Task: estimate the RPBE result for diffusion of the Cu self-interstitial along the (112)[1-10] symmetric tilt grain boundary in θ-CuAl2 (remark: not checked against measurements).
Answer: defect segregation energy with respect to bulk CuAl2 (negative = bound) -1.07 eV